| Compound | Space group | System | Functional | Result |
|---|---|---|---|---|
| SnOS | P213 | (001)-oriented surface, 5.7 Å thick film | PBEsol | electron affinity χ 5.48 eV |
| SnP | P-3m1 | - | PBE | atomic volume 26.2 Å3/atom |